We ran r2SCAN+rVV10//rev-vdW-DF2 on the reaction H2* → 2 H* on Mo(110) precovered with 8.9 Cl per nm² (1.12 nm² cell) (remark: the same calculation in rev-vdW-DF2 missed its lab check on clean surfaces' barriers; the layer rearranges into a higher form than its reference, and a lower one may exist) and found that its reverse barrier referenced to the products adsorbed separately is 1.04 eV.